First-principles data

According to GGA-PBEsol, TiNbCo2Cu (Pmc2_1) (remark: doubtful: the cell and its end members may not have kept one structure) has an energy of mixing from Ti2Co2Cu and Nb2Co2Cu in the P4/mbm structure of 4.554 meV/atom.
At the PET-OMat-S (machine-learned potential) level, TiNb3Co4Cu2 (Amm2) (remark: doubtful: the cell and its end members may not have kept one structure) shows an energy of mixing from Ti2Co2Cu and Nb2Co2Cu in the P4/mbm structure of 3.968 meV/atom.